DFT results

Crystal, System, Functional, Remark, "Trap depth below E_C of the (+2/0) level, with the energetically preferred site taken for each charge [eV]"
V_O in low-density a-InGaZnO4 (5.53 g/cm³), "168-atom supercell, sample 6", r²SCAN, a learned potential made the glass; not checked against measurements; the RPA puts such levels lower in energy; corrected for the glass's own relaxation, -0.12